First-principles data

With r²SCAN, we obtain for the (110) surface of Ti3CuZn2 in P4/mmm (3.9 Å film) an average distance from each atom to its closest neighbor of 2.563 Å, a film thickness (nucleus to nucleus) of 1.919 Å and a shortest interatomic distance of 2.482 Å.
Calculations on the (100) Pt1 Ti5 Zn2 surface in I4/mmm (5.7-Å-thick slab) with GGA-PBEsol yield an average distance from each atom to its closest neighbor of 2.655 Å, a film thickness (nucleus to nucleus) of 4.005 Å and a shortest interatomic distance of 2.582 Å.
With r²SCAN, we obtain for the (001) surface of BaPt4In6 in I-42m (14.9 Å film) an average distance from each atom to its closest neighbor of 2.719 Å, a film thickness (nucleus to nucleus) of 14.10 Å and a shortest interatomic distance of 2.613 Å.
With r²SCAN, we obtain for the (100) Ga2 Hf1 Nb2 surface in P4/mbm (10.5-Å-thick slab) an average distance from each atom to its closest neighbor of 2.631 Å, a film thickness (nucleus to nucleus) of 9.094 Å and a shortest interatomic distance of 2.532 Å.
Calculations on the (11-20) surface of KZnSb in P63/mmc (6.7 Å film) with HSE06 yield an average distance from each atom to its closest neighbor of 2.839 Å, a film thickness (nucleus to nucleus) of 5.000 Å and a shortest interatomic distance of 2.495 Å.
With r²SCAN, we obtain for the (112̄0) Al2 Cu4 Ti3 surface in P3̄m1 (4.2-Å-thick slab) an average distance from each atom to its closest neighbor of 2.510 Å, a film thickness (nucleus to nucleus) of 2.169 Å and a shortest interatomic distance of 2.496 Å.
Calculations on a slab model of the (101) surface of Cr1 W2 (~12 Å slab cut parallel to {310} of the cubic parent structure, with Mn occupying the outermost W sites) with GGA-PBEsol (remark: doubtful) yield an average distance from each atom to its closest neighbor of 2.551 Å, a thickness between the outermost atoms of 10.24 Å and a nearest-neighbour separation between a substitutional atom and the host film of 2.513 Å.
Calculations on the (010) surface of CdTe in Pbca (18.4 Å film) with HSE06 yield an average distance from each atom to its closest neighbor of 2.801 Å, a film thickness (nucleus to nucleus) of 16.46 Å and a shortest interatomic distance of 2.767 Å.
With GGA-PBEsol, we obtain for a slab model of the (100) surface of Cu8 Pd1 (~12 Å slab cut parallel to {110} of the cubic parent structure, with Ag occupying the outermost Cu sites) an average distance from each atom to its closest neighbor of 2.516 Å, a thickness between the outermost atoms of 10.78 Å and a nearest-neighbour separation between a substitutional atom and the host film of 2.626 Å.
Calculations on the (001) Au4 La1 surface in I4/mmm (4.8-Å-thick slab) with r²SCAN yield an average distance from each atom to its closest neighbor of 2.763 Å, a film thickness (nucleus to nucleus) of 2.630 Å and a shortest interatomic distance of 2.695 Å.
With r²SCAN, we obtain for the (110) Ag1 Ca1 Ga4 surface in C2/m (10.2-Å-thick slab) an average distance from each atom to its closest neighbor of 2.658 Å, a film thickness (nucleus to nucleus) of 9.150 Å and a shortest interatomic distance of 2.549 Å.
With r²SCAN, we obtain for the (001) In8 Mg1 surface in I4/mmm (9.8-Å-thick slab) an average distance from each atom to its closest neighbor of 3.170 Å, a film thickness (nucleus to nucleus) of 7.475 Å and a shortest interatomic distance of 3.161 Å.
Calculations on a (100) film of BaMgGa3 (about 14 Å thick, with Al for the outermost Ga) with GGA-PBEsol yield an average distance from each atom to its closest neighbor of 2.811 Å, a thickness between the outermost atoms of 11.71 Å and a nearest-neighbour separation between a substitutional atom and the host film of 2.616 Å.
With GGA-PBEsol, we obtain for a slab model of the (110) surface of Y1 Zn2 Zr1 (thickness ≈ 7 Å, indices referred to the ordered cell, Dy substituted for the outermost Y) an average distance from each atom to its closest neighbor of 2.842 Å, a thickness between the outermost atoms of 5.426 Å and a nearest-neighbour separation between a substitutional atom and the host film of 3.101 Å.
With r²SCAN, we obtain for the (101̄1) Rh3 W1 surface in P6₃/mmc (15.9-Å-thick slab) an average distance from each atom to its closest neighbor of 2.609 Å, a film thickness (nucleus to nucleus) of 15.28 Å and a shortest interatomic distance of 2.448 Å.
Calculations on a slab model of the (101) surface of Al4 Ba1 Pt4 (thickness ≈ 8 Å, indices referred to the ordered cell, In substituted for the outermost Al) with GGA-PBEsol yield an average distance from each atom to its closest neighbor of 2.542 Å, a thickness between the outermost atoms of 7.861 Å and a nearest-neighbour separation between a substitutional atom and the host film of 2.671 Å.